Calculated properties

## clean β-Si3N4(0001) surface, Si atom (in C8H19N2Si; bonded to H and 2 N, and to N of the surface) of reacted SiH2(NHtBu)2 (split into C8H19N2Si (on N and Si), H (on Si) and 2 × H (on N)), coverage = 0.67/nm2
r²SCAN ΔSCF on r²SCAN+rVV10 geometries results
remark: not checked against measurements; the surface is metastable, as it has a lower form; other products may be lower
core-level Si 2p3/2 binding-energy shift (relative to Si bonded to 2 H and 2 N in gaseous SiH2(NHtBu)2): 0.83 eV
initial-state part of the Si 2p3/2 shift (relative to Si bonded to 2 H and 2 N in gaseous SiH2(NHtBu)2): 2.33 eV
final-state (screening) part of the Si 2p3/2 shift (relative to Si bonded to 2 H and 2 N in gaseous SiH2(NHtBu)2): -1.50 eV

## (2×2) adatom and rest-atom reconstruction of bare Si(111), Si atom (in ClH2Si; bonded to 2 H and Cl, and to Si of the surface) of reacted SiH2Cl2 (split into ClH2Si (on Si) and Cl (on Si)), coverage = 0.65/nm2
HSE06 ΔSCF on r²SCAN+rVV10 geometries results
remark: not checked against measurements; the real surface's full reconstruction is left out; other products may be lower
Si 2p3/2 core-level shift (CLS) referenced to Si with 2 H and 2 Cl neighbors in the free SiH2Cl2 molecule: -3.09 eV

## bare anatase TiO2(101), Si atom (in Cl3Si; bonded to 3 Cl, and to O of the surface) of reacted SiCl4 (split into Cl3Si (on O and Ti) and Cl (on Ti)), coverage 0.86 per nm²
r²SCAN ΔSCF on r²SCAN+rVV10 geometries results
remark: not checked against measurements; other products may be lower
Si 2p3/2 CLS relative to Si coordinated to 4 Cl in an isolated SiCl4 molecule: -1.36 eV
ΔBE_initial(Si 2p3/2) vs. Si bonded to 4 Cl in SiCl4(g): -0.14 eV
final-state relaxation contribution to the Si 2p3/2 chemical shift from silicon bonded to 4 chlorine atoms in the free SiCl4 molecule: -1.22 eV

## (-111) face of monoclinic-phase ZrO2 hydroxylated to 2.3 terminal and 2.3 bridging OH nm⁻² with 2.3 coadsorbed H2O nm⁻², Si atom (in SiH3; bonded to 3 H, and to O of the surface) of the adsorbed product of the step O-H* + SiH3(NiPr2) → O-SiH3* + HNiPr2, coverage = 0.75/nm2
r²SCAN ΔSCF on r²SCAN+rVV10 geometries results
remark: not checked against measurements; the product may have lower forms
Si 2p3/2 BE shift from the gas-phase SiH3(NiPr2) value for Si with bonds to 3 H and N: -0.36 eV
initial-state contribution to the Si 2p3/2 core-level shift relative to Si bonded to 3 H and N in gaseous SiH3(NiPr2): 0.71 eV
ΔEFS(Si 2p3/2) vs. Si(3 H, N) in SiH3(NiPr2)(g): -1.07 eV

## α-cristobalite SiO2(101) with 4.9 Q³ silanols/nm², Si atom (in C4H13N2O3Si; bonded to O and 2 N, and to O of the surface) of the adsorbed product of the step O-SiH(NMe2)2* + O3 → O-Si(NMe2)2(OOOH)* (earlier: SiH(NMe2)3 binds at O-H and loses NMe2 as HNMe2), coverage = 0.61/nm2
HSE06 ΔSCF on r²SCAN+rVV10 geometries results
remark: not checked against measurements; the product may have lower forms
Si 2p3/2 BE shift relative to Si bonded to H and 3 N in gaseous SiH(NMe2)3: 1.65 eV

## gaseous dichlorosilane (SiH2Cl2), Si atom (bonded to 2 H and 2 Cl), molecule in isolation
CCSD(T) with a fixed core hole on r²SCAN+rVV10 geometries results
Si 2p3/2 CLS relative to Si coordinated to 4 H in an isolated SiH4 molecule: 1.68 eV

## bare, unpassivated (100) TiN, Si atom (in CH3Cl2Si; bonded to C and 2 Cl, and to Ti of the surface) of reacted SiMeCl3 (split into CH3Cl2Si (on Ti) and Cl (on Ti)), coverage = 0.86/nm2
PBEsol ΔSCF on r²SCAN+rVV10 geometries results
remark: not checked against measurements; other products may be lower
core-level Si 2p3/2 binding-energy shift (relative to Si bonded to C and 3 Cl in gaseous SiMeCl3, after adding the adsorbate-free surface's work function): -4.93 eV

## bare Mo(110) slab, Si atom (in BrSi; bonded to Br, and to 4 Mo of the surface) of reacted SiBr4 (split into BrSi (on Mo) and 3 × Br (on Mo)), coverage = 0.89/nm2
RPBE ΔSCF on r²SCAN+rVV10 geometries results
remark: not checked against measurements; other products may be lower
shift in Si 2p3/2 core ionisation energy (binding energy plus adsorbate-free surface work function) relative to silicon attached to 4 Br in SiBr4 gas: -5.78 eV

## GaN(0001) with three OH and one H2O per four outermost Ga atoms, one on each, Si atom (in Cl5Si2; bonded to 2 Cl and Si, and to O of the surface) of the adsorbed product of the step O-H* + Si2Cl6 → O-Si(SiCl3)Cl2* + HCl (SiCl3 = trichlorosilyl), coverage = 0.95/nm2
PBEsol ΔSCF on r²SCAN+rVV10 geometries results
remark: not checked against measurements; the slab has an unscreened polarization field; the surface is metastable, as it has a lower form; the product may have lower forms
chemical shift ΔEb of the silicon 2p3/2 binding energy relative to silicon bonded to 3 chlorine atoms and to silicon in Si2Cl6 vapour: -2.05 eV

## clean NiSi(010) surface (indexed in Pnma with b as the shortest axis), Si atom (bonded to 4 I, and to Si of the surface) of intact adsorbed SiI4, coverage = 0.89/nm2
RPBE ΔSCF on r²SCAN+rVV10 geometries results
remark: not checked against measurements; the thin slab distorts; the surface is metastable, as it has a lower form; partly dissociated, with a bond stretched by over 18%; at best metastable, as a reacted form is lower
shift in Si 2p3/2 core ionisation energy (binding energy plus adsorbate-free surface work function) relative to silicon attached to 4 I in SiI4 gas: -3.23 eV

## C-type (bixbyite) In2O3(111) without adsorbates, Si atom (in Cl3Si; bonded to 3 Cl, and to O of the surface) of reacted SiCl4 (split into Cl3Si (on O) and Cl (on In)), coverage = 0.56/nm2
PBEsol ΔSCF on r²SCAN+rVV10 geometries results
remark: not checked against measurements; other products may be lower
Si 2p3/2 CLS relative to Si coordinated to 4 Cl in an isolated SiCl4 molecule: -1.42 eV

## Ru(0001), with a full layer of H in fcc hollows, Si atom (in a molecule with no bond to the surface; bonded to N and 3 C) of intact adsorbed SiMe3(NMe2), coverage 0.99 per nm²
r²SCAN ΔSCF on r²SCAN+rVV10 geometries results
remark: not checked against measurements; the hole is probably overscreened in this small cell
core-level Si 2p3/2 binding-energy shift (relative to Si bonded to N and 3 C in gaseous SiMe3(NMe2), after adding the adsorbate-free surface's work function): -0.68 eV
final-state (screening) part of the Si 2p3/2 shift (relative to Si bonded to N and 3 C in gaseous SiMe3(NMe2), after adding the adsorbate-free surface's work function): -1.29 eV

## AlN(0001) with 0.75 F per top-layer Al atom, Si atom (bonded to 4 H) of intact adsorbed SiH4, coverage = 1.00/nm2
r²SCAN ΔSCF on r²SCAN+rVV10 geometries results
remark: not checked against measurements; the slab has an unscreened polarization field; a bond of the surface opens
Si 2p3/2 CLS relative to Si coordinated to 4 H in an isolated SiH4 molecule: -0.02 eV
ΔBE_initial(Si 2p3/2) vs. Si bonded to 4 H in SiH4(g): 1.43 eV
final-state relaxation contribution to the Si 2p3/2 chemical shift from silicon bonded to 4 hydrogen atoms in the free SiH4 molecule: -1.45 eV

## (0001) face of wurtzite-structure ZnO after hydroxylation, carrying 5.6 OH bridges per nm², Si atom (bonded to 3 H, and to O of the surface) of intact adsorbed SiH4, coverage = 0.92/nm2
HSE06 ΔSCF on r²SCAN+rVV10 geometries results
remark: not checked against measurements; the slab has an unscreened polarization field; at best metastable, as a reacted form is lower; a bond of the surface opens
Si 2p3/2 CLS relative to Si coordinated to 4 H in an isolated SiH4 molecule: -2.75 eV

## bare, unpassivated (110) GaAs, Si atom (in Cl2HSi; bonded to H and 2 Cl, and to As of the surface) of reacted SiHCl3 (split into Cl2HSi (on As) and Cl (on Ga)), coverage = 0.74/nm2
r²SCAN ΔSCF on r²SCAN+rVV10 geometries results
remark: not checked against measurements; other products may be lower
EB(Si 2p3/2) − EB(Si 2p3/2 of gaseous SiHCl3, site bonded to H and 3 Cl): -2.50 eV
initial-state Si 2p3/2 binding-energy shift referenced to Si with one H and 3 Cl neighbors in gas-phase SiHCl3: -0.21 eV
ΔBE_final(Si 2p3/2) vs. Si bonded to H and 3 Cl in gas-phase SiHCl3: -2.29 eV

## bare Cu(111) slab, Si atom (bonded to 2 O and 2 C) of intact adsorbed SiMe2(OMe)2, coverage = 1.14/nm2
PBEsol ΔSCF on r²SCAN+rVV10 geometries results
remark: not checked against measurements; the hole is probably overscreened in this small cell
core-level Si 2p3/2 binding-energy shift (relative to Si bonded to 2 O and 2 C in gaseous SiMe2(OMe)2, after adding the adsorbate-free surface's work function): 0.25 eV

## gaseous silicon dichloride (SiCl2), Si atom (bonded to 2 Cl), molecule in isolation
CCSD(T) with a fixed core hole on r²SCAN+rVV10 geometries results
Si 2p3/2 CLS relative to Si coordinated to 4 H in an isolated SiH4 molecule: 1.97 eV

## bare 4H-SiC(11-20), Si atom (bonded to 3 C and Cl) of intact adsorbed SiMe3Cl, coverage 0.93 per nm²
PBEsol ΔSCF on r²SCAN+rVV10 geometries results
remark: not checked against measurements; at best metastable, as a reacted form is lower; less sure, as electrons probably drifted into a level that the hole pulls down
Si 2p3/2 core-level shift with respect to Si bound to 3 C and Cl in gaseous trimethylchlorosilane: 0.15 eV

## bare Al(111), Si atom (bonded to 2 N and 2 C) of intact adsorbed SiMe2(NMe2)2, coverage 0.91 per nm²
PBEsol ΔSCF on r²SCAN+rVV10 geometries results
remark: not checked against measurements; the hole is probably overscreened in this small cell
core-level Si 2p3/2 binding-energy shift (relative to Si bonded to 2 N and 2 C in gaseous SiMe2(NMe2)2, after adding the adsorbate-free surface's work function): 0.27 eV

## hydroxylated (001) face of monoclinic-phase HfO2 bearing 7.6 bridging OH groups per square nanometer, Si atom (in Cl5Si2; bonded to 3 Cl and Si) of the adsorbed product of the step O-H* + Si2Cl6 → O-Si(SiCl3)Cl2* + HCl (SiCl3 = trichlorosilyl), coverage = 0.95/nm2
PBEsol ΔSCF on r²SCAN+rVV10 geometries results
remark: not checked against measurements; the product may have lower forms
chemical shift ΔEb of the silicon 2p3/2 binding energy relative to silicon bonded to 3 chlorine atoms and to silicon in Si2Cl6 vapour: -2.07 eV

## clean Ge(100)-p(2×2) with buckled dimers, Si atom (in C4H13N2Si; bonded to H and 2 N, and to Ge of the surface) of the adsorbed product of the step SiH(NMe2)3 → SiH(NMe2)2* + NMe2*, coverage = 0.78/nm2
PBEsol ΔSCF on r²SCAN+rVV10 geometries results
remark: not checked against measurements; the product may have lower forms
Si 2p3/2 BE shift relative to Si bonded to H and 3 N in gaseous SiH(NMe2)3: -0.37 eV